DFT results

HSE06 on r2SCAN+rVV10 geometries gives polar orthorhombic (Pca21) ZrO2 with Sr on 3.12% of the cation sites and Mo on 3.12% of the cation sites (stress-free, one quasi-random Zr30SrMoO64 cell, uniform polarization reversal with the polar and spacer layers swapping roles) (remark: not checked against measurements) a transition-state energy for polarization switching, relative to the initial polar state of 23.2 meV per formula unit.
DFT (LDA) gives Pca2₁ HfO₂ with Y on 12.5% and W on 6.25% of the cation sites (zero stress, one Hf₂₆Y₄W₂O₆₄ SQS supercell, best unconstrained minimum-energy path found for switching 32 f.u.) (remark: not checked against measurements; the saddle is unconfirmed; its saddle is one of uniform reversal) a transition-state energy for polarization switching, relative to the initial polar state of 34.2 meV per formula unit.
r2SCAN+rVV10 gives polar orthorhombic (Pca21) Hf0.5Zr0.5O2 with Ti on 12.5% of the cation sites ((111) film at 0% biaxial strain, one quasi-random Hf14Zr14Ti4O64 cell, lowest unconstrained path found for polarization reversal in 32 formula units) (remark: not checked against measurements; may be too low) a transition-state energy for polarization switching, relative to the initial polar state of 31.9 meV per formula unit.
r2SCAN+rVV10 gives Pca2₁ Hf₀.₅Zr₀.₅O₂ with Sc on 6.25% and W on 3.12% of the cation sites (fully relaxed at zero stress, one Zr₁₅Hf₁₄Sc₂WO₆₄ special quasirandom structure, uniform switching path that exchanges the polar and spacer layers) (remark: not checked against measurements; another path to the same state is lower) a transition-state energy for polarization switching, relative to the initial polar state of 86.5 meV per formula unit.
DFT-r2SCAN predicts that polar orthorhombic (Pca21) Hf0.25Zr0.75O2 with Ba on 6.25% of the cation sites and compensating vacancies on 3.12% of the O sites (stress-free, one quasi-random Zr23Hf7Ba2O62 cell, uniform polarization reversal with oxygen crossing the cation planes, through Pbcm) (remark: not checked against measurements) has a transition-state energy for polarization switching, relative to the initial polar state of 127.2 meV per formula unit, an E_reversed − E_initial (dopants fixed in place) of 0.6 meV per formula unit and a half of the polarisation reversal 2P_s along the c-axis of 61.4 μC/cm2.
DFT-PBEsol predicts that wz-GaN:Ca,Si with 8.33% Ca and 8.33% Si as percentages of all cation sites (film orientation (0001), biaxial strain 0%, one Ga₄₀Ca₄Si₄N₄₈ SQS, switching path: uniform, via layered hexagonal) (remark: not checked against measurements) has a transition-state energy for polarization switching, relative to the initial polar state of 515.6 meV per formula unit, an E_reversed − E_initial (dopants fixed in place) of 0.7 meV per formula unit and a half of the polarisation reversal 2P_s along the c-axis of 132.1 μC/cm2.
DFT-PBEsol predicts that V/N co-substituted polar orthorhombic ZrO₂, V at 12.5% of the cation sublattice and N at 6.25% of the anion sublattice (zero stress, one Zr₂₈V₄O₆₀N₄ SQS supercell, best unconstrained minimum-energy path found for switching 32 f.u.) (remark: not checked against measurements; the polar phase is strongly distorted; a more distorted form of the stress-free polar phase is lower; its saddle is one of uniform reversal) has a transition-state energy for polarization switching, relative to the initial polar state of 18.7 meV per formula unit.
DFT-r2SCAN gives HfO₂ (orthorhombic, Pca21, polar) with 6.25% of the anions replaced by S (zero stress, Hf₃₂O₆₀S₄ supercell, homogeneous polarization switching via the tetragonal phase) (remark: not checked against measurements; the tetragonal structure is distorted) a transition-state energy for polarization switching, relative to the initial polar state of 107.4 meV per formula unit, an E_reversed − E_initial (dopants fixed in place) of 0.0 meV per formula unit and a half of the polarisation reversal 2P_s along the c-axis of 61.6 μC/cm2.
r2SCAN+rVV10 gives polar orthorhombic (Pca21) ZrO₂ with Ba on 6.25% of the cation sites and compensating vacancies on 3.12% of the O sites ((111) film, εxx = εyy = -2%, single SQS cell (Zr₃₀Ba₂O₆₂), lowest unconstrained switching pathway found, 32 f.u. switched) (remark: not checked against measurements; the path passes a structure below both polar states) a transition-state energy for polarization switching, relative to the initial polar state of 19.1 meV per formula unit.
r2SCAN+rVV10 predicts that polar orthorhombic (Pca21) HfO₂ with Nd on 6.25% of the cation sites and compensating vacancies on 1.56% of the O sites ((111) layer under equibiaxial strain of +2%, one Hf₃₀Nd₂O₆₃ special quasi-random cell, domain-wall-free polarization reversal through the tetragonal phase) (remark: not checked against measurements; the tetragonal structure is no minimum here, so the path may pass by others) has a transition-state energy for polarization switching, relative to the initial polar state of 61.0 meV per formula unit, an E_reversed − E_initial (dopants fixed in place) of 29.2 meV per formula unit, a half of the polarisation reversal 2P_s along the c-axis of 43.4 μC/cm2 and a spontaneous polarization along the film normal of 24.7 μC/cm2.
DFT (LDA) gives Pca2₁ ZrO₂ with La on 6.25% and W on 3.12% of the cation sites (zero stress, one Zr₂₉La₂WO₆₄ SQS supercell, best unconstrained minimum-energy path found for switching 32 f.u.) (remark: not checked against measurements) a transition-state energy for polarization switching, relative to the initial polar state of 15.6 meV per formula unit.
r2SCAN+rVV10 predicts that polar Pca2₁ ZrO₂ with anion-site C at 3.12% and charge-compensating O vacancies at 3.12% of the O sites (Zr₃₂C₂O₆₀ cell at zero stress, coherent polarization reversal in which polar layers become spacers and vice versa) (remark: not checked against measurements) has a transition-state energy for polarization switching, relative to the initial polar state of 45.7 meV per formula unit, an E_reversed − E_initial (dopants fixed in place) of 44.8 meV per formula unit and a half of the polarisation reversal 2P_s along the c-axis of 44.4 μC/cm2.
HSE06 on r2SCAN+rVV10 geometries predicts that Pca2₁ Hf₀.₅Zr₀.₅O₂ with Mg on 6.25% and Ta on 12.5% of the cation sites (fully relaxed at zero stress, one Hf₁₃Zr₁₃Ta₄Mg₂O₆₄ special quasirandom structure, uniform switching path that exchanges the polar and spacer layers) (remark: not checked against measurements; may be too low, as this method's own top may lie elsewhere; another path to the same state is lower) has a transition-state energy for polarization switching, relative to the initial polar state of 24.8 meV per formula unit.
HSE06 on r2SCAN+rVV10 geometries gives polar orthorhombic (Pca21) Hf0.5Zr0.5O2 with Ca on 6.25% of the cation sites and compensating vacancies on 3.12% of the O sites ((111) film at 0% biaxial strain, one quasi-random Hf15Zr15Ca2O62 cell, uniform polarization reversal with oxygen crossing the cation planes, through Pbcm) (remark: not checked against measurements) a transition-state energy for polarization switching, relative to the initial polar state of 167.7 meV per formula unit.
DFT-r2SCAN gives wurtzite-type AlN doped with zinc on 4.17% of the cation sites and oxygen on 4.17% of the anion sites (no applied stress, one quasirandom Al₄₆Zn₂N₄₆O₂ supercell, single-domain homogeneous reversal by way of the h-BN-type structure) (remark: not checked against measurements) a transition-state energy for polarization switching, relative to the initial polar state of 233.8 meV per formula unit and an E_reversed − E_initial (dopants fixed in place) of -0.7 meV per formula unit.
r2SCAN+rVV10 predicts that Hf₀.₅Zr₀.₅O₂ (Pca2₁) doped with Ce at 12.5% of the cation sublattice (uniform switching with polar-spacer interchange, (111) film, ε_biax = +2%, one quasirandom Hf₁₄Zr₁₄Ce₄O₆₄ cell) (remark: not checked against measurements; the band's highest image may be no saddle; another path to the same state is lower) has a transition-state energy for polarization switching, relative to the initial polar state of 60.9 meV per formula unit.
DFT-r2SCAN predicts that wz-AlN:Li,Si with 12.5% Li and 25% Si as percentages of all cation sites (no applied stress, one quasirandom Al₃₀Si₁₂Li₆N₄₈ supercell, single-domain homogeneous reversal by way of the h-BN-type structure) (remark: not checked against measurements) has a transition-state energy for polarization switching, relative to the initial polar state of 238.7 meV per formula unit, an E_reversed − E_initial (dopants fixed in place) of 0.2 meV per formula unit and a half of the polarisation reversal 2P_s along the c-axis of 139.6 μC/cm2.
DFT-PBEsol predicts that polar orthorhombic (Pca21) HfO₂ with Ca on 6.25% of the cation sites and compensating vacancies on 3.12% of the O sites ((111) layer under equibiaxial strain of -2%, one Hf₃₀Ca₂O₆₂ special quasi-random cell, domain-wall-free polarization reversal through the tetragonal phase) (remark: not checked against measurements; the tetragonal structure is distorted) has a transition-state energy for polarization switching, relative to the initial polar state of 51.4 meV per formula unit, an E_reversed − E_initial (dopants fixed in place) of 44.9 meV per formula unit and a half of the polarisation reversal 2P_s along the c-axis of 47.6 μC/cm2.
r2SCAN+rVV10 gives wurtzite Al₀.₇₅Sc₀.₂₅N co-doped with 2.08% C and 2.08% O on the anion sublattice (no applied stress, one quasirandom Al₃₆Sc₁₂CN₄₆O supercell, single-domain homogeneous reversal by way of the h-BN-type structure) (remark: not checked against measurements) a transition-state energy for polarization switching, relative to the initial polar state of 115.4 meV per formula unit, an E_reversed − E_initial (dopants fixed in place) of 6.3 meV per formula unit and a half of the polarisation reversal 2P_s along the c-axis of 113.0 μC/cm2.
DFT (LDA) predicts that Hf₀.₅Zr₀.₅O₂ (orthorhombic, Pca21, polar) with 6.25% of the anions replaced by Se (zero stress, one Hf₁₆Zr₁₆O₆₀Se₄ SQS supercell, coherent switching, oxygen moving across the cation planes, Pbcm pathway) (remark: not checked against measurements) has a transition-state energy for polarization switching, relative to the initial polar state of 56.4 meV per formula unit, an E_reversed − E_initial (dopants fixed in place) of 10.1 meV per formula unit and a half of the polarisation reversal 2P_s along the c-axis of 52.3 μC/cm2.
DFT-PBEsol gives polar orthorhombic (Pca21) Hf0.25Zr0.75O2 with Sc on 6.25% of the cation sites and compensating vacancies on 1.56% of the O sites (stress-free, one quasi-random Zr23Hf7Sc2O63 cell, uniform polarization reversal through the tetragonal structure) (remark: not checked against measurements) a transition-state energy for polarization switching, relative to the initial polar state of 34.3 meV per formula unit, an E_reversed − E_initial (dopants fixed in place) of 3.9 meV per formula unit and a half of the polarisation reversal 2P_s along the c-axis of 50.4 μC/cm2.
DFT-r2SCAN gives polar orthorhombic (Pca2_1) ZrO₂, Mg on 3.12% of cation sites, compensating O vacancies on 1.56% of O sites, uncompensated O vacancies on 1.56% of O sites (cell relaxed to zero stress, single Zr₃₁MgO₆₂ SQS, all units switched together via the tetragonal structure) (remark: not checked against measurements) a transition-state energy for polarization switching, relative to the initial polar state of 37.6 meV per formula unit, an E_reversed − E_initial (dopants fixed in place) of 16.2 meV per formula unit and a half of the polarisation reversal 2P_s along the c-axis of 47.5 μC/cm2.
r2SCAN+rVV10 predicts that Pca2₁ ZrO₂ with Sc on 12.5% and W on 6.25% of the cation sites (zero stress, one Zr₂₆Sc₄W₂O₆₄ SQS supercell, best unconstrained minimum-energy path found for switching 32 f.u.) (remark: not checked against measurements) has a transition-state energy for polarization switching, relative to the initial polar state of 16.5 meV per formula unit.
DFT-PBEsol predicts that polar orthorhombic (Pca21) HfO2 with Sc on 6.25% of the cation sites and Mo on 3.12% of the cation sites (stress-free, one quasi-random Hf29Sc2MoO64 cell, uniform polarization reversal with the polar and spacer layers swapping roles) (remark: not checked against measurements; another path to the same state is lower) has a transition-state energy for polarization switching, relative to the initial polar state of 79.6 meV per formula unit.
DFT-r2SCAN gives wz-Al₀.₆₇Sc₀.₃₃N:Zn,Si with 8.33% Zn and 8.33% Si as percentages of all cation sites (no applied stress, one quasirandom Al₂₄Sc₁₆Si₄Zn₄N₄₈ supercell, single-domain homogeneous reversal by way of the h-BN-type structure) (remark: not checked against measurements) a transition-state energy for polarization switching, relative to the initial polar state of 126.3 meV per formula unit, an E_reversed − E_initial (dopants fixed in place) of 3.6 meV per formula unit and a half of the polarisation reversal 2P_s along the c-axis of 113.4 μC/cm2.
DFT-PBEsol predicts that Sc/H co-substituted polar orthorhombic ZrO₂, Sc at 6.25% of the cation sublattice and H at 3.12% of the anion sublattice (zero stress, one Zr₃₀Sc₂O₆₂H₂ SQS supercell, coherent switching, oxygen moving across the cation planes, Pbcm pathway) (remark: not checked against measurements) has a transition-state energy for polarization switching, relative to the initial polar state of 127.7 meV per formula unit, an E_reversed − E_initial (dopants fixed in place) of -0.1 meV per formula unit and a half of the polarisation reversal 2P_s along the c-axis of 65.2 μC/cm2.
DFT (LDA) predicts that wz-AlN:Ca,Zr with 8.33% Ca and 8.33% Zr as percentages of all cation sites ((0001) film, εxx = εyy = +3%, single SQS cell (Al₄₀Ca₄Zr₄N₄₈), lowest unconstrained switching pathway found, 48 f.u. switched) (remark: not checked against measurements) has a transition-state energy for polarization switching, relative to the initial polar state of 57.5 meV per formula unit.
HSE06 on r2SCAN+rVV10 geometries gives polar orthorhombic (Pca21) HfO₂ with La on 6.25% of the cation sites and compensating vacancies on 1.56% of the O sites ((001) film, εxx = εyy = -1%, single SQS cell (Hf₃₀La₂O₆₃), lowest unconstrained switching pathway found, 32 f.u. switched) (remark: not checked against measurements) a transition-state energy for polarization switching, relative to the initial polar state of 33.0 meV per formula unit.
HSE06 on r2SCAN+rVV10 geometries predicts that Hf₀.₅Zr₀.₅O₂ (orthorhombic, Pca21, polar) with 1.56% of the anions replaced by Se (fully relaxed at zero stress, one Hf₁₆Zr₁₆O₆₃Se special quasirandom structure, uniform switching path that exchanges the polar and spacer layers) (remark: not checked against measurements; may be too low, as this method's own top may lie elsewhere; another path to the same state is lower) has a transition-state energy for polarization switching, relative to the initial polar state of 46.1 meV per formula unit.
HSE06 on r2SCAN+rVV10 geometries predicts that wz-Al₀.₆₇Sc₀.₃₃N:Zn,Si with 2.08% Zn and 2.08% Si as percentages of all cation sites (zero stress, one Al₃₀Sc₁₆SiZnN₄₈ SQS supercell, best unconstrained minimum-energy path found for switching 48 f.u.) (remark: not checked against measurements) has a transition-state energy for polarization switching, relative to the initial polar state of 59.9 meV per formula unit.
HSE06 on r2SCAN+rVV10 geometries gives Al₀.₇₅Sc₀.₂₅N (wurtzite), O content 6.25% of anion sites, compensating cation vacancies 2.08% of cation sites ((0001) film, εxx = εyy = -2%, single SQS cell (Al₃₅Sc₁₂N₄₅O₃), lowest unconstrained switching pathway found, 48 f.u. switched) (remark: not checked against measurements) a transition-state energy for polarization switching, relative to the initial polar state of 72.1 meV per formula unit.
DFT-r2SCAN predicts that ZnO (wurtzite), Mn content 8.33% of cation sites (zero stress, one Zn₄₄Mn₄O₄₈ SQS supercell, best unconstrained minimum-energy path found for switching 48 f.u.) (remark: not checked against measurements; a structure has almost no gap, so the k-mesh may be too coarse) has a transition-state energy for polarization switching, relative to the initial polar state of 60.3 meV per formula unit.